DFT results

* AgSr<sub>2</sub>PI<sub>2</sub> (space group P6<sub>3</sub>/mmc), gap: HSE06, wavelength: 589, thickness: 500: r2SCAN with spin-orbit coupling, by independent particles and with the shift to HSE06's gap, where absorption reaches 1 per μm absorption onset (α = 1 μm⁻¹) with SOC 1.69 eV
* ReBiCs<sub>2</sub>O<sub>6</sub> (space group R3m), gap: HSE06, wavelength: 589, thickness: 500: PBE with spin-orbit coupling, by independent particles and with the shift to HSE06's gap, where absorption reaches 1 per μm (remark: by direct transitions alone, 0.12 eV above the indirect gap) absorption onset (α = 1 μm⁻¹) with SOC 3.89 eV
* SnSr<sub>3</sub>Te<sub>4</sub> (space group I4/mmm), gap: HSE06, wavelength: 589, thickness: 500: r2SCAN with spin-orbit coupling, by independent particles and with the shift to HSE06's gap, where absorption reaches 1 per μm absorption onset (α = 1 μm⁻¹) with SOC 1.25 eV
* SrHgTi2O6 (space group P42/nmc), gap: HSE06, wavelength: 589, thickness: 500: r2SCAN with spin-orbit coupling, by independent particles and with the shift to HSE06's gap, where absorption reaches 1 per μm absorption onset (α = 1 μm⁻¹) with SOC 3.16 eV
* monoclinic Ag2Mo2O7 (space group P21/c), gap: HSE06, wavelength: 589, thickness: 500: r2SCAN with spin-orbit coupling, by independent particles and with the shift to HSE06's gap, where absorption reaches 1 per μm absorption onset (α = 1 μm⁻¹) with SOC 3.18 eV
* W3P2Se6F6 (space group P321), gap: HSE06, wavelength: 589, thickness: 500: r2SCAN with spin-orbit coupling, by independent particles and with the shift to HSE06's gap, where absorption reaches 1 per μm absorption onset (α = 1 μm⁻¹) with SOC 1.79 eV
* Au<sub>2</sub>CuK<sub>3</sub>As<sub>2</sub> (space group C2/m), gap: HSE06, wavelength: 589, thickness: 500: r2SCAN with spin-orbit coupling, by independent particles and with the shift to HSE06's gap, where absorption reaches 1 per μm absorption onset (α = 1 μm⁻¹) with SOC 1.28 eV